Compound & Space group & Case & Functional & Remark & Result \\
\hline
intermetallic Sr$_{2}$CaPt$_{4}$Ga$_{3}$ & C222 & Au-on-Pt substitution (site 3 of 3), 1 in 12 & HSE03 & - & DOS within ~0.4 eV of E$_{F}$ 0.408 states/eV per atom \\
B1 NbC & - & Ru-on-Nb substitution, 1 in 16 & r2SCAN+SOC & - & DOS within ~0.4 eV of E$_{F}$ 0.396 states/eV per atom \\
In$_{3}$Te$_{4}$ (indium telluride) & R$\bar{3}$m & - & optPBE-vdW & - & DOS within ~0.4 eV of E$_{F}$ 0.301 states/eV per atom \\
intermetallic Mg$_{3}$Zn$_{8}$Ga & Cm & - & r²SCAN & - & DOS within ~0.4 eV of E$_{F}$ 0.265 states/eV per atom \\
SrPd2Au4 & I4/mmm & neutral Pd vacancy, 28-atom cell & r2SCAN+SOC & - & DOS within ~0.4 eV of E$_{F}$ 0.320 states/eV per atom \\
La$_{2}$Os$_{4}$Ga$_{3}$CuC$_{2}$ & I4mm & - & HSE & - & DOS within ~0.4 eV of E$_{F}$ 0.216 states/eV per atom \\
ScMn6GaGe5 & P-6m2 & neutral Mn-on-Ge antisite (site 3 of 4), 39-atom cell & DFT-LDA & - & DOS within ~0.4 eV of E$_{F}$ 0.873 states/eV per atom; spin polarization near the Fermi level 22.76 %; M$_{tot}$ per cell 33.59 μ_B; largest on-site spin moment 3.059 μ_B \\
WRu2Ni2 & Fmm2 & - & rev-vdW-DF2 & - & DOS within ~0.4 eV of E$_{F}$ 1.243 states/eV per atom \\
BaPd$_{4}$BiP$_{2}$ (barium palladium bismuth phosphide) & P4/mmm & Sb-on-Bi substitution, 1 in 4 & r2SCAN+SOC & - & DOS within ~0.4 eV of E$_{F}$ 0.585 states/eV per atom \\
CsCl-type CoSi & - & Nb-on-Co substitution, 25% Nb & WC & - & DOS within ~0.4 eV of E$_{F}$ 0.589 states/eV per atom \\
Ta$_{2}$Si (tantalum silicide) & I4/mcm & - & MVS & - & DOS within ~0.4 eV of E$_{F}$ 0.493 states/eV per atom \\
Zr$_{5}$Ge$_{3}$ (zirconium germanide) & Fmmm & Sb-on-Ge substitution (9-fold site), 1 in 12 & HSE & - & DOS within ~0.4 eV of E$_{F}$ 0.670 states/eV per atom \\
intermetallic Ta$_{2}$Nb$_{2}$Ir$_{5}$ & Immm & - & r²SCAN & doubtful: the cells may differ in a second way, such as a distortion that only some of them made, so their differences needn't come from the stated change & DOS within ~0.4 eV of E$_{F}$ 0.547 states/eV per atom; mixing energy relative to Ta$_{4}$Ir$_{5}$ and Nb$_{4}$Ir$_{5}$ in the I4/mmm structure -3.362 meV/atom \\
intermetallic Ti$_{3}$TaRu$_{4}$ & P4/mmm & - & SCAN+rVV10 & - & DOS within ~0.4 eV of E$_{F}$ 0.581 states/eV per atom \\
Sr2MgRh4As3 & C222 & Ga substituting for As (4-fold site), 1 in 9 & HSE & - & DOS within ~0.4 eV of E$_{F}$ 0.374 states/eV per atom \\
Ca2Pd3GaGe4 & P-4m2 & Li substituting for Ga, 1 in 4 & HSE & - & DOS within ~0.4 eV of E$_{F}$ 0.335 states/eV per atom \\
Mg$_{2}$Rh$_{5}$GaB$_{2}$ (magnesium rhodium gallium boride) & P4/mbm & Pb-on-Ga substitution, 1 in 4 & GGA-PBEsol & - & DOS within ~0.4 eV of E$_{F}$ 0.271 states/eV per atom \\
intermetallic Mg$_{14}$YSn & P$\bar{6}$m2 & neutral Mg vacancy (next to 10 Mg and 2 Sn), 32-atom cell & AM05 & - & DOS within ~0.4 eV of E$_{F}$ 0.533 states/eV per atom \\
Y$_{2}$Ir$_{4}$GaGe$_{3}$ (yttrium iridium gallium germanide) & P$\bar{4}$m2 & neutral Y vacancy, 30-atom cell & GGA-PBEsol & - & DOS within ~0.4 eV of E$_{F}$ 0.451 states/eV per atom \\
TaMo$_{3}$Se$_{7}$Te & Cm & - & r2SCAN+rVV10 & - & DOS within ~0.4 eV of E$_{F}$ 0.345 states/eV per atom \\
AlB2-type YB$_{2}$ & - & Lu-on-Y substitution, 1 in 8 & r²SCAN & - & DOS within ~0.4 eV of E$_{F}$ 0.281 states/eV per atom \\
D019 WCo3 & P63/mmc & Zn substituting for Co, 1 in 18 & GGA-PBEsol & - & DOS within ~0.4 eV of E$_{F}$ 0.824 states/eV per atom; spin polarization near the Fermi level -2.39 %; M$_{tot}$ per cell 2.056 μ_B; largest on-site spin moment 0.300 μ_B \\
Ni2SnSb & P-6m2 & - & AM05 & - & DOS within ~0.4 eV of E$_{F}$ 0.505 states/eV per atom \\
Li2MgIrO4 & P2/m & - & GGA-PBEsol & - & DOS within ~0.4 eV of E$_{F}$ 0.467 states/eV per atom; spin polarization near the Fermi level -14.27 %; largest on-site spin moment 0.283 μ_B \\